Crystal, Space group, Functional, Remark, Result
LiCo₂Ge, "Fm3̄m, No. 225", the RPA on formation and cohesion (on PBEsol's orbitals), from ferromagnetic hcp Co, formation energy by the RPA -0.19 eV per atom
BiBeO₂Cl, "C222₁, No. 20", r2SCAN+rVV10, -, density 6.81 g/cm³; energy above competing phases 207 meV/atom; cohesive energy 4.59 eV/atom
ScRh₃B, "P4/m, No. 83", DFT-r2SCAN, -, density 8.76 g/cm³; energy above competing phases 74 meV/atom; cohesive energy 6.04 eV/atom; states at Fermi level 0.47 per eV per atom
YPtGe, "Pnma, No. 62", the RPA on formation and cohesion (on PBEsol's orbitals), -, formation energy by the RPA -1.21 eV per atom